When Zr2Pd3PtSi4 (space group C222) is calculated with LDA (remark: doubtful: it includes the strain energy of another functional's geometry), the energy of mixing from ZrPt2Si2 and ZrPd2Si2 in the I4/mmm structure is -7.353 meV/atom.